Computed values

| Crystal | Space group | Case | Method | Remark | Result |
|---|---|---|---|---|---|
| SrBiS2F | - | nanosheet | LAK | - | mean electron mass 0.14 electron masses |
| trigonal W3NbS7Se | P3m1 | - | PBE | - | density of states within about 0.4 eV of the Fermi level 0.190 states/eV per atom |
| orthorhombic YAgSTe | Pmm2 | (001) plane strained biaxially by +2%, remaining dimensions unchanged | PBEsol | - | calculated smallest direct gap 0.607 eV |
| CdSnO2 | P4mm | - | rev-vdW-DF2 | - | volume 17.4 Å³ per atom |
| hexagonal PbCdS2 | P-6m2 | - | PBE+D3(BJ) | - | density 5.126 g/cm³; mean distance to the nearest neighbour 2.589 Å; lattice constant a 4.177 Å; lattice constant c 16.45 Å; mean distance from the S site to its 3 nearest neighbours 2.589 Å |
| trigonal HgZnSTe | P3m1 | at p = 4.5 GPa | SevenNet-0 (machine-learned potential) | without LO-TO splitting | top optical phonon 278 cm⁻¹ |
| monoclinic PdAu4Cu3Sn4 | C2/m | - | PBE | - | density of states within about 0.4 eV of the Fermi level 0.336 states/eV per atom |
| trigonal Ga3Al2InN3P3 | P31m | +3% equibiaxial strain in (11-20) | PBE | - | energy relative to the unstrained cell 16.21 meV/atom; mean in-plane stress, positive in tension 5.597 GPa |